Calculated properties

1. Mg(ClO2)2 [C2]: DD-r2SCANH offset of the lowest direct gap above the band gap computed with DD-r²SCANH 0.02 eV
2. PbFCl-type lanthanum fluorosulfide: DD-r2SCANH with spin-orbit coupling offset of the lowest direct gap above the band gap computed with DD-r²SCANH 0.00 eV